Calculated properties

crystal & space group & case & functional & remark & result \\
\hline
amorphous In-Zn oxide (In:Zn = 1:3) & - & O atom (bonded to 2 In and 2 Zn; 3.14 Å from the defect) at an O vacancy holding two H (charge +2; as one H on metal and a hydroxyl; the missing O was bonded to 3 In and 1 Zn; nearest metals Zn at 1.7 Å, In at 2.0 Å, In at 2.6 Å, In at 3.0 Å and In at 3.6 Å) & r2SCAN meta-GGA & such values missed their lab check; a learned potential made the glass & ¹⁷O QCC (C_Q) 2.63 MHz; quadrupole asymmetry parameter η 0.41 \\
oxygen vacancy with incorporated sulfur near the interface between amorphous HfO$_{2}$ and the amorphous InGaZn$_{4}$O$_{7}$ beneath it & - & 0.2 Å into the amorphous HfO2 from interface 1 & HSE06 hybrid DFT & one site in one model; a metastable level; the defect moves or rebonds away from this site; includes a wider rearrangement of the stack; an unsure charge correction; its depth differs with its charge; this method missed its lab check & thermodynamic charge-state transition energy (+5/+4) measured from the valence band top of amorphous InGaZn$_{4}$O$_{7}$ 1.58 eV \\
Ga$_{2}$O$_{3}$ with an amorphous structure & - & O atom (bonded to 3 Ga; 2.98 Å from the defect) at interstitial H (charge -1; as H on metal; nearest metals Ga at 1.6 Å, Ga at 2.5 Å, Ga at 3.0 Å, Ga at 3.2 Å and Ga at 3.3 Å) & HSE06 on r²SCAN geometries & such values missed their lab check; a learned potential made the glass; usually not the lowest form at this charge; includes a lasting rearrangement of the glass & ¹⁷O QCC (C_Q) 5.65 MHz \\
amorphous In-Ga-Zn oxide (In:Ga:Zn = 10:1:1) & - & Zn atom (bonded to 4 O; 3.66 Å from the defect) at interstitial H (charge +1; as a hydroxyl; nearest metals In at 2.6 Å, Ga at 2.7 Å, In at 2.7 Å, In at 3.3 Å and In at 3.4 Å) & HSE06 on r²SCAN geometries & such values missed their lab check; a learned potential made the glass; includes a lasting rearrangement of the glass & zinc-67 quadrupolar coupling C_Q 19.1 MHz \\
MnP-type NiSi (101) twin boundary with W in place of Ni & - & 1.98 solute atoms per nm² & LAK + Landauer transport & the same calculation in r2SCAN missed its lab check on pure metals' clean boundaries; a lower structure may exist; may not be converged & ΔRA relative to the clean boundary 1.27 fΩ m²; Sharvin-corrected specific resistance 3.02 fΩ m²; mean probability of electron backscattering at the interface 65.2 %; G/A (Landauer) 0.2157 ×10¹⁵ S/m² \\
bulk crystalline FeF$_{3}$ & R-3c & etch reaction FeF3(s) + 2 HCl(g) → FeFCl2(g) + 2 HF(g) & HSE06-D3(BJ)//r²SCAN+rVV10 & only r2SCAN+rVV10 has a lab check's verdict & energy of the overall reaction per atom removed 1.91 eV \\
Ce-substituted In$_{2}$O$_{3}$ (Ia-3, 3.12% of In atoms replaced, dopant density 9.5×10²⁰ cm⁻³) & - & periodic array of neutral dopants, site beside 6 O, at the undoped r2SCAN lattice, site symmetry 2, no spin-orbit coupling & TASK on r²SCAN geometries & not checked against measurements; another form is close in energy, and other methods may prefer it; dopant states pin the Fermi level, so the carrier count is an estimate & impurity scattering potential for electrons (rms matrix element times cell volume) at q = 0.62 Å⁻¹ and 1.21 eV from the conduction band edge 64 eV Å³ \\
fluorinated monoclinic HfO2(001), with 7.6 bridging F per nm² & - & N atom (bonded to 2 C and Si, and to Hf of the surface) of intact adsorbed SiMe3(NMe2), coverage 0.95 per nm² & r²SCAN ΔSCF on r²SCAN+rVV10 geometries & its lab check passed, but had no case like this; one of several forms of this termination; the surface is metastable, as it has a lower form & binding energy E$_{b}$ of the nitrogen 1s level with respect to the vacuum level of the surface without adsorbates (calibrated to one measured line) 404.64 eV \\
ScAl & #221 & W diffusion by exchange with a vacancy, on Al's site, paired with a vacancy of Al & r2SCAN meta-GGA & not checked against measurements; the whole cell distorts, so it may depend on the cell's size; an upper bound; activation energies built on it missed their lab check & 3D migration barrier 2.95 eV; E$_{saddle}$,max (solute hops) − E$_{min}$ (solute–vacancy pair) 2.89 eV \\
diamond cubic Si & Fd-3m & Pt on Si's site next to interstitial Li, charge +1, atom: Li with 9 Si at 2.44 to 2.73 Å and 1 Pt at 2.55 Å, part of the defect & r²SCAN ΔSCF & such values missed their lab check, which had only other elements; the ground state's spin is unsure; one k-point can split like atoms by about 0.3 eV & ΔE$_{B}$(Li 1s) relative to Li_i (q = +1) -0.70 eV; initial-state component of the Li 1s XPS chemical shift, referenced to the lithium interstitial in the +1 charge state -0.64 eV; core-hole screening contribution to the Li 1s binding-energy shift with respect to the lithium interstitial with charge +1 -0.06 eV \\
gaseous ZnMe(nBu) & - & name: butyl(methyl)zinc & binary-encounter-Bethe (BEB) theory on G0W0 levels//ωB97X-D3(BJ) & not checked against measurements & Maxwellian electron-impact ionization rate coefficient at T$_{e}$ = 2 eV 4.4e-16 m³/s; Maxwellian electron-impact ionization rate coefficient at T$_{e}$ = 3 eV 3.6e-15 m³/s; Maxwellian electron-impact ionization rate coefficient at T$_{e}$ = 5 eV 2.4e-14 m³/s; Maxwellian electron-impact ionization rate coefficient at T$_{e}$ = 10 eV 1.2e-13 m³/s \\
interstitial H near the interface of amorphous Al2O3 on SnO(001) & - & 0.2 Å into the SnO from interface 1, bonded to 1 O at charge +1, bonded to 1 Sn at charge -1 & HSE06+D3(BJ) & one site in one model & total spin moment in charge state 0 1 μ_B; distance from the H atom to its nearest bonded neighbor, Sn, in the 0 charge state 1.871 Å; IAO charge on the hydrogen atom (q = 0) -0.18 e; Hirshfeld spin moment of the Sn atom carrying the most spin, charge state 0 0.40 μ_B \\